DFT results

## HfO<sub>2</sub>(-111) (monoclinic, fluorinated surface, 18.3 F/nm²), ligand transfer F* + PCl3 → Cl* + PFCl2, which hands Cl to a top Hf atom (originally bonded to 5 F and 3 O), periodic surface cell, 1.31 nm² in area
rev-vdW-DF2//r2SCAN+rVV10 results
remark: not checked against measurements; other bonds change too; the product has a lower form; the starting site has a lower form; the surface is metastable, as it has a lower form
ΔE (separated reactants → separated products): 1.01 eV
desorption energy (E<sub>des</sub>) of the gas-phase product: 0.66 eV

## elementary step CHCHCCHCHCHCC* + * → CHCHCCCHCHCC* + H* on Rh(100)
rev-vdW-DF2 results
remark: not checked against measurements
energy change of the surface reaction, each species adsorbed on its own: 0.24 eV

## splitting of surface-bound WCl into surface-bound W and Cl on (112)-oriented, Si-terminated tetragonal WSi<sub>2</sub> predosed with oxygen to a surface density of 14.5 atoms/nm², slab area 1.24 × 10⁻¹⁴ cm² per cell
rev-vdW-DF2 results
remark: this method puts whole depositions too far uphill; the surface itself rearranges; the layer rearranges into a higher form than its reference, and a lower one may exist; an adsorbed state may be short-lived; the layer has a lower arrangement that the search missed; may include a further rebuilding of the surface
energy change of the surface reaction, each species adsorbed on its own: -0.80 eV

## reaction Si3H8* → SiH3SiH2* + SiH3* on Ni/Si-terminated NiSi(111) precovered with 1.9 dmap per nm², 1.54 nm² cell, dmap: 1-dimethylamino-2-propoxide
RPBE//rev-vdW-DF2 results
remark: not checked against measurements; an adsorbed state may be short-lived; it may split as it lands; the layer has a lower arrangement that the search missed
energy change of the surface reaction, each species adsorbed on its own: -0.71 eV

## Si<sub>3</sub>H<sub>8</sub>(a) → SiH<sub>3</sub>SiH<sub>2</sub>(a) + SiH<sub>3</sub>(a) on Si-terminated NbSi<sub>2</sub>(10-12) with 7.8 adsorbed CH<sub>3</sub> per nm², slab area 1.53 × 10⁻¹⁴ cm² per cell
RPBE//rev-vdW-DF2 results
remark: not checked against measurements; the surface itself rearranges; it may split as it lands; the layer rearranges into a higher form than its reference, and a lower one may exist; may include a further rebuilding of the surface
energy change of the surface reaction, each species adsorbed on its own: 0.69 eV

## reaction Hf(HN(CH3)2)(N(CH3)2)3(NH)* → Hf(N(CH3)2)3(NH)* + HN(CH3)2* on Hf/N-terminated HfN(100)
rev-vdW-DF2 results
remark: this method puts whole depositions too far uphill
energy change of the surface reaction, each species adsorbed on its own: -0.45 eV

## reaction Al(C₂H₅)₃* + RuCl₄* → Al(C₂H₅)₃Cl* + RuCl₃* on the Al/Ru-terminated RuAl(110) surface
rev-vdW-DF2 results
remark: this method puts whole depositions too far uphill; a bond is so stretched that an adsorbate may be little more than its pieces
energy change of the surface reaction, each species adsorbed on its own: 1.17 eV

## amorphous GeSe network, reaction Ge-Se + HF → Ge-F + H-Se of one molecule with one Ge-Se bond, single typical site: bond length 2.4 Å, Ge under attack with 4 Se neighbors, departing Se with 2 Ge neighbors and a bond angle of 98°
r2SCAN on r2SCAN+rVV10 geometries results
remark: the same calculation in r2SCAN+rVV10 missed its lab check on reaction energies; a learned potential made the glass
energy change on reaction, starting from the free gas and the gas-free glass (negative when favoured): 0.83 eV